With optB88-vdW//rev-vdW-DF2, we obtain for the bond scission of adsorbed SiF2N(CH3)2 that gives N(CH3)2* and SiF2* on the Si-terminated (111) surface of NiSi2 (remark: not checked against measurements) a reaction energy for separately adsorbed reactants and products of 0.34 eV.
Calculations on the reaction Hf(NEtMe)4 → Hf(NEtMe)3* + NEtMe* (Hf(NEtMe)4 = tetrakis(ethylmethylamido)hafnium) on Ru(0001) with a (2×2) overlayer of 0.25 ML O in hcp hollow sites (lateral cell area: 1.01 nm²) with RPBE//r²SCAN+rVV10 (remark: not checked against measurements) yield an adsorbed-product state energy with respect to the isolated reactants (with annealing of the surface) of 1.42 eV.
Calculations on hydrogen transfer from adsorbed Ta(NH)I4 to the N-terminated ε-TaN(10-11) surface to form adsorbed TaNI4 with RPBE//rev-vdW-DF2 (remark: this method puts whole depositions too far uphill) yield a reaction energy for separately adsorbed reactants and products of -0.88 eV.
Calculations on Al(CH3)2(a) → Al(CH3)(a) + CH3(a) on the molybdenum (321) surface with RPBE//rev-vdW-DF2 (remark: this method puts whole depositions too far uphill) yield a reaction energy for separately adsorbed reactants and products of -0.58 eV.
With RPBE//rev-vdW-DF2, we obtain for cyclo[CH2CH2CHCHCH]* dissociation to CpH* and H* over Co/Si-terminated CoSi(100) (remark: not checked against measurements) a reaction energy for separately adsorbed reactants and products of 0.57 eV.
With RPBE//rev-vdW-DF2, we obtain for Rh(C2H5)(PF3)2(a) → Rh(PF3)2(a) + C2H5(a) on the rhodium (111) surface (remark: this method puts whole depositions too far uphill) a reaction energy for separately adsorbed reactants and products of -0.11 eV.
With optB88-vdW//rev-vdW-DF2, we obtain for the dissociation of adsorbed CH2CCH into adsorbed CH2CC and H on Cu(111) (remark: not checked against measurements) a reaction energy for separately adsorbed reactants and products of 0.39 eV.
With rev-vdW-DF2//r²SCAN+rVV10, we obtain for the reaction O-H* + MoCp2H2 → O-MoH(C5H5)2* + H2 (MoCp2H2 = bis(cyclopentadienyl)dihydridomolybdenum) on TiN(111) with θ(O) = 1 at the next N sites and θ(H) = 1/3 on top of the O (lateral cell area: 0.93 nm²) (remark: not checked against measurements) a net reaction energy with reactants and products at infinite separation of 0.74 eV.